formula; system; theory; mean polar shift of the anions from ideal fluorite positions [Å]
gallium- and scandium-doped Pca2_1 Hf0.5Zr0.5O2 with the two dopants on 3.12% and 3.12% of the cation sites respectively and 1.56% of the O sites vacant for charge compensation; zero external stress, random alloy modelled by one Hf15Zr15GaScO63 SQS; r²SCAN+rVV10; 0.265